Simulation summary

Hf6CrSn2 (space group No. 189) (+3.6% biaxial strain in the (10-10) plane, other dimensions held) was studied in r²SCAN, where its mean distance to the nearest neighbour equals 2.838 Å, its shortest distance from Cr to its first shell of neighbours equals 2.603 Å and its longest distance from Cr to its first shell of neighbours equals 2.668 Å.
Y3Pd2Ga7 (space group No. 166) (on the lattice of Y3Pd2Al7) was studied in r²SCAN, where its mean distance to the nearest neighbour equals 2.744 Å and its mean distance from the Ga site to its first shell of neighbours equals 2.720 Å.
Within HSE06, PbLa2O4 (space group Fd-3m) (on the lattice of BaLa2O4) is found to have a mean distance to the nearest neighbour of 2.473 Å and a mean distance from the Pb site to its 4 nearest neighbours of 2.552 Å.
Within HSE06, Ca2Al2O5 (dicalcium aluminate) (space group No. 71) (on the lattice of Sr2Al2O5) is found to have a mean distance to the nearest neighbour of 1.888 Å and a mean distance from the Ca site to its 6 nearest neighbours of 2.515 Å.
ordered AlAs0.8Sb0.2 (space group No. 82) (+2.25% uniaxial strain along [001], other dimensions held) was studied in HSE06, where its mean distance to the nearest neighbour equals 2.497 Å, its shortest distance from As to its first shell of neighbours equals 2.478 Å and its longest distance from As to its first shell of neighbours equals 2.493 Å.
Hf3Pd4Si4 (space group No. 71) (on the lattice of Nb3Pd4Si4) was studied in r²SCAN, where its mean distance to the nearest neighbour equals 2.477 Å and its mean distance from the Hf site to its first shell of neighbours equals 2.866 Å.
Within HSE06+D3, C20H16Br2 (space group No. 2) (+1.5% biaxial strain in the (001) plane, other dimensions held) is found to have a mean distance to the nearest neighbour of 1.180 Å, a shortest distance from C to its first shell of neighbours of 1.083 Å and a longest distance from C to its first shell of neighbours of 1.486 Å.
Within r²SCAN, Sc9Al3O2 (space group No. 164) (-3.6% uniaxial strain along [11-20], other dimensions held) is found to have a mean distance to the nearest neighbour of 2.354 Å, a shortest distance from O to its first shell of neighbours of 2.150 Å and a longest distance from O to its first shell of neighbours of 2.208 Å.
Within PBEsol, PbZn6Te7 (space group No. 160) (on the lattice of PbCd6Te7) is found to have a mean distance to the nearest neighbour of 2.816 Å and a mean distance from the Zn site to its 4 nearest neighbours of 2.794 Å.
Within r²SCAN, Hf2Pt6B (space group No. 225) (on the lattice of Ti2Pt6B) is found to have a mean distance to the nearest neighbour of 2.265 Å and a mean distance from the Hf site to its 12 nearest neighbours of 2.864 Å.
CaSn4Se5 (space group No. 166) (+1.2% shear strain between [0001] and [11-20]) was studied in HSE06, where its mean distance to the nearest neighbour equals 2.986 Å, its shortest distance from Ca to its first shell of neighbours equals 2.968 Å and its longest distance from Ca to its first shell of neighbours equals 3.003 Å.
Within r²SCAN, Ir4Zn3In3 (space group No. 10) (on the lattice of Ir4In3Pb3) is found to have a mean distance to the nearest neighbour of 2.733 Å and a mean distance from the Zn site to its first shell of neighbours of 2.977 Å.